Computed values

| crystal | space group | case | functional | work function φ [eV] |
|---|---|---|---|---|
| RhSn | P213 | (001) surface, 10.2 Å film | LDA | 4.67 |